Computed values

RPBE//rev-vdW-DF2 run on elementary step SiI₃N(CH₃)₂* + * → N(CH₃)₂* + SiI₃* on tetragonal WSi₂(112) with Si termination (remark: only an estimate, as no saddle converged; further bonds break past the saddle; the reactant is unbound in this method, so this means little) finished: intrinsic activation energy of the surface step, from the adsorbed reactant = 0.26 eV
ωB97M-V//r²SCAN+rVV10 run on C2H2 adsorbed on Si(100)-(2×1), with one H on each dimer atom, coverage 0.85 per nm², intact (remark: not checked against measurements; at best metastable, as a reacted form is lower in r2SCAN+rVV10) finished: adsorption energy, defined as E(adsorbate/surface) − E(surface) − E(free adsorbate) = -0.16 eV